Simulation summary

With MACE-MPA-0 (machine-learned potential), we obtain for orthorhombic CoRuLu2C2 (Pmmm) a heat of formation of -0.35 eV atom⁻¹.
Calculations on orthorhombic SnInNaO4 (Pmc21) with GGA-PBE yield a heat of formation of -1.62 eV atom⁻¹.